amorphous Ga-Zn-O with Ga:Zn = 2:1, O atom (bonded to 2 Ga and 1 Zn; 3.97 Å from the defect) at an O vacancy with one H 2.5 Å away (charge -1; as H on metal; the missing O was bonded to 2 Ga and 2 Zn; the metals nearest to the vacant site are Zn at 1.6 Å, Ga at 2.1 Å, Ga at 2.2 Å, Zn at 2.4 Å and Ga at 3.6 Å); r²SCAN (remark: such values missed their lab check; a learned potential made the glass; metals trap two of the electrons); quadrupole coupling C_Q of ¹⁷O: -4.43 MHz; field-gradient asymmetry η: 0.82
amorphous In-Ga-O with In:Ga = 1:1, O atom (bonded to 3 In and 1 Ga; 2.61 Å from the defect) at an O vacancy (charge +2; the missing O was bonded to 3 In and 1 Ga; nearest metals In at 2.1 Å, Ga at 2.2 Å, In at 2.3 Å, In at 2.6 Å and Ga at 3.4 Å); r²SCAN (remark: such values missed their lab check; a learned potential made the glass); quadrupole coupling C_Q of ¹⁷O: 2.35 MHz; field-gradient asymmetry η: 0.83
amorphous InGaZnO_x (In/Ga/Zn molar ratio 1/4/1), O atom (bonded to 3 Ga; 3.92 Å from the defect) at interstitial H (charge +1; as a hydroxyl; nearest metals Ga at 2.4 Å, Zn at 2.5 Å, Ga at 3.1 Å, Ga at 3.2 Å and Ga at 3.3 Å); HSE06 on r²SCAN geometries (remark: such values missed their lab check; a learned potential made the glass; includes a lasting rearrangement of the glass); quadrupole coupling C_Q of ¹⁷O: 6.41 MHz
amorphous InGaZnO_x (In/Ga/Zn molar ratio 5/1/3), O atom (bonded to 3 In; 3.19 Å from the defect) at an O vacancy holding two H (charge 0; as two H on metals; the missing O was bonded to 2 In, 1 Ga and 1 Zn; nearest metals Zn at 2.1 Å, Ga at 2.1 Å, In at 2.2 Å, In at 2.3 Å and In at 3.4 Å); LAK on r²SCAN geometries (remark: such values missed their lab check; a learned potential made the glass); quadrupole coupling C_Q of ¹⁷O: 4.82 MHz
amorphous Ga-Zn-O with Ga:Zn = 1:2, O atom (bonded to 1 Ga and 3 Zn; 3.45 Å from the defect) at interstitial H (charge +1; as a hydroxyl; nearest metals Zn at 2.2 Å, Ga at 2.5 Å, Zn at 2.5 Å, Zn at 2.9 Å and Ga at 3.0 Å); LAK on r²SCAN geometries (remark: such values missed their lab check; a learned potential made the glass); quadrupole coupling C_Q of ¹⁷O: -2.55 MHz
In2O3 in the amorphous state, O atom (bonded to 4 In at 2.14 to 2.41 Å), non-defective cell, melt-quench realization 6; r²SCAN (remark: such values missed their lab check; a learned potential made the glass); quadrupole coupling C_Q of ¹⁷O: -3.90 MHz; field-gradient asymmetry η: 0.22
amorphous In-Zn-O with In:Zn = 1:3, O atom (bonded to 4 Zn; 3.66 Å from the defect) at an O vacancy holding two H (charge +2; as one H on metal and a hydroxyl; the missing O was bonded to 1 In and 3 Zn; nearest metals In at 1.9 Å, Zn at 2.2 Å, Zn at 2.2 Å, Zn at 2.3 Å and In at 3.3 Å); LAK on r²SCAN geometries (remark: such values missed their lab check; a learned potential made the glass); quadrupole coupling C_Q of ¹⁷O: 1.44 MHz
amorphous In-Zn-O with In:Zn = 2:1, O atom (bonded to 4 In and 1 Zn; 2.33 Å from the defect) at an O vacancy holding one H (charge -1; as H on metal; the missing O was bonded to 3 In; nearest metals In at 1.7 Å, In at 2.3 Å, In at 2.5 Å, In at 3.0 Å and In at 3.0 Å); r²SCAN (remark: such values missed their lab check; a learned potential made the glass; the structure isn't a minimum in HSE06; it may ionize in a larger cell; metals trap two of the electrons, and in HSE06 such forms are almost never as stable as charge +1); quadrupole coupling C_Q of ¹⁷O: -2.01 MHz; field-gradient asymmetry η: 0.60
amorphous Ga-Zn-O with Ga:Zn = 1:5, O atom (bonded to 4 Zn; to 5 Zn without the defect; 2.99 Å from the defect) at interstitial H (charge +1; as a hydroxyl; nearest metals Zn at 2.4 Å, Zn at 2.5 Å, Zn at 2.6 Å, Zn at 2.8 Å and Zn at 2.8 Å); r²SCAN (remark: such values missed their lab check; a learned potential made the glass); quadrupole coupling C_Q of ¹⁷O: 2.69 MHz; field-gradient asymmetry η: 0.70
amorphous In-Ga-Zn oxide (In:Ga:Zn = 1:2:1), O atom (bonded to 2 In, 1 Ga and 1 Zn at 2.07 to 2.20 Å), defect-free, quenched sample 8; HSE06 on r²SCAN geometries (remark: such values missed their lab check; a learned potential made the glass); quadrupole coupling C_Q of ¹⁷O: 2.48 MHz
amorphous In-Zn-O with In:Zn = 5:1, O atom (bonded to 4 In at 2.10 to 2.28 Å), non-defective cell, melt-quench realization 6; r²SCAN (remark: such values missed their lab check; a learned potential made the glass); quadrupole coupling C_Q of ¹⁷O: 3.86 MHz; field-gradient asymmetry η: 0.24
amorphous InGaZnO_x (In/Ga/Zn molar ratio 3/1/1), O atom (bonded to 1 In and 2 Ga; 2.61 Å from the defect) at interstitial H (charge +1; as a hydroxyl; nearest metals In at 2.4 Å, Zn at 2.6 Å, In at 2.6 Å, In at 2.9 Å and Ga at 3.0 Å); r²SCAN (remark: such values missed their lab check; a learned potential made the glass); quadrupole coupling C_Q of ¹⁷O: 4.97 MHz; field-gradient asymmetry η: 0.40
InGaZnO4 quenched into the amorphous state at 3 K ps⁻¹, O atom (bonded to 2 Ga and 1 Zn; 3.54 Å from the defect) at an O vacancy (charge +2; the missing O was bonded to 2 In and 2 Zn; nearest metals Zn at 2.1 Å, In at 2.2 Å, In at 2.3 Å, Zn at 2.5 Å and Ga at 2.7 Å); LAK on r²SCAN geometries (remark: such values missed their lab check; a learned potential made the glass; includes a lasting rearrangement of the glass); quadrupole coupling C_Q of ¹⁷O: 5.15 MHz
amorphous InGaZnO_x (In/Ga/Zn molar ratio 1/1/4), O atom (bonded to 1 Ga and 3 Zn; 3.68 Å from the defect) at an O vacancy (charge 0; the missing O was bonded to 3 Zn; nearest metals Zn at 1.6 Å, Zn at 1.7 Å, Zn at 2.1 Å, Zn at 3.0 Å and Zn at 3.0 Å); LAK on r²SCAN geometries (remark: such values missed their lab check; a learned potential made the glass); quadrupole coupling C_Q of ¹⁷O: -2.76 MHz
amorphous In-Zn-O with In:Zn = 1:2, O atom (bonded to 2 In and 1 Zn; 3.90 Å from the defect) at an O vacancy with one H 2.6 Å away (charge -1; as H on metal; the missing O was bonded to 2 In and 1 Zn; the metals nearest to the vacant site are Zn at 1.7 Å, In at 1.7 Å, In at 1.9 Å, In at 3.2 Å and Zn at 3.7 Å); r²SCAN (remark: such values missed their lab check; a learned potential made the glass; metals trap two of the electrons, and in HSE06 such forms are almost never as stable as charge +1); quadrupole coupling C_Q of ¹⁷O: 3.02 MHz; field-gradient asymmetry η: 0.79
amorphous InGaZnO_x (In/Ga/Zn molar ratio 3/2/1), O atom (bonded to 2 In and 1 Ga at 1.81 to 2.17 Å), non-defective cell, melt-quench realization 7; HSE06 on r²SCAN geometries (remark: such values missed their lab check; a learned potential made the glass); quadrupole coupling C_Q of ¹⁷O: 5.87 MHz
amorphous InGaZnO_x (In/Ga/Zn molar ratio 2/3/1), O atom (bonded to 1 In, 2 Ga and 1 Zn; 2.61 Å from the defect) at an O vacancy holding one H (charge +1; as H on metal; the missing O was bonded to 2 In, 1 Ga and 1 Zn; nearest metals Ga at 2.1 Å, In at 2.2 Å, Zn at 2.3 Å, In at 2.9 Å and Ga at 3.5 Å); r²SCAN (remark: such values missed their lab check; a learned potential made the glass); quadrupole coupling C_Q of ¹⁷O: -2.67 MHz; field-gradient asymmetry η: 0.43
amorphous Ga2O3, O atom (bonded to 3 Ga; 2.60 Å from the defect) at interstitial H (charge -1; as a hydroxyl; nearest metals Ga at 2.5 Å, Ga at 2.5 Å, Ga at 2.7 Å, Ga at 2.9 Å and Ga at 3.1 Å); r²SCAN (remark: such values missed their lab check; a learned potential made the glass; metals trap two of the electrons); quadrupole coupling C_Q of ¹⁷O: 5.46 MHz; field-gradient asymmetry η: 0.18
amorphous In-Ga-O with In:Ga = 2:1, O atom (bonded to 2 In and 1 Ga; 3.69 Å from the defect) at interstitial H (charge -1; as a hydroxyl; nearest metals Ga at 2.5 Å, In at 2.7 Å, In at 2.8 Å, In at 3.0 Å and In at 3.1 Å); r²SCAN (remark: such values missed their lab check; a learned potential made the glass; it may ionize in a larger cell; metals trap two of the electrons, and in HSE06 such forms are almost never as stable as charge +1; includes a lasting rearrangement of the glass); quadrupole coupling C_Q of ¹⁷O: 4.21 MHz; field-gradient asymmetry η: 0.41
amorphous In-Ga-Zn oxide (In:Ga:Zn = 4:1:1), O atom (bonded to 4 In at 2.15 to 2.28 Å), defect-free, quenched sample 7; r²SCAN (remark: such values missed their lab check; a learned potential made the glass); quadrupole coupling C_Q of ¹⁷O: -2.67 MHz; field-gradient asymmetry η: 0.26
amorphous In-Ga-O with In:Ga = 1:2, O atom (bonded to 2 In and 1 Ga; 3.44 Å from the defect) at an O vacancy holding one H (charge -1; as H on metal; the missing O was bonded to 3 Ga; nearest metals Ga at 2.0 Å, Ga at 2.0 Å, Ga at 2.6 Å, In at 3.2 Å and Ga at 3.3 Å); HSE06 on r²SCAN geometries (remark: such values missed their lab check; a learned potential made the glass; metals trap two of the electrons, and in HSE06 such forms are almost never as stable as charge +1); quadrupole coupling C_Q of ¹⁷O: 5.59 MHz
amorphous InGaZnO_x (In/Ga/Zn molar ratio 1/3/6), O atom (bonded to 1 In, 1 Ga and 2 Zn at 1.85 to 2.30 Å), non-defective cell, melt-quench realization 7; r²SCAN (remark: such values missed their lab check; a learned potential made the glass); quadrupole coupling C_Q of ¹⁷O: -4.04 MHz; field-gradient asymmetry η: 0.24
amorphous In-Ga-O with In:Ga = 3:1, O atom (bonded to 3 In at 2.09 to 2.15 Å), non-defective cell, melt-quench realization 5; HSE06 on r²SCAN geometries (remark: such values missed their lab check; a learned potential made the glass); quadrupole coupling C_Q of ¹⁷O: 5.06 MHz
amorphous InGaZnO_x (In/Ga/Zn molar ratio 3/1/2), O atom (bonded to 2 In, 1 Ga and 1 Zn; to 1 In, 1 Ga and 1 Zn without the defect; 3.19 Å from the defect) at interstitial H (charge +1; as a hydroxyl; nearest metals Ga at 2.3 Å, In at 2.7 Å, In at 2.7 Å, In at 2.9 Å and In at 2.9 Å); r²SCAN (remark: such values missed their lab check; a learned potential made the glass; includes a lasting rearrangement of the glass); quadrupole coupling C_Q of ¹⁷O: 4.52 MHz; field-gradient asymmetry η: 0.79